DFT results

InPt2CaGe [P4/nmm] | r2SCAN meta-GGA | principal EFG component V_zz at the Ca site 1.12 ×10²¹ V/m² | η_Q(Ca) 0.00 | magnitude of e²qQ/h at the Ca site 1.10 MHz | highest-frequency Ca NQR line 0.237 MHz | principal EFG component V_zz at the In site -5.83 ×10²¹ V/m² | η_Q(In) 0.00
TaHfSi2As2 [P4mm] | r2SCAN meta-GGA | average QTAIM atomic volume of Hf 13.1 Å3 | average QTAIM atomic volume of Ta 13.9 Å3 | average QTAIM atomic volume of Si 16.5 Å3 | average QTAIM atomic volume of As 20.5 Å3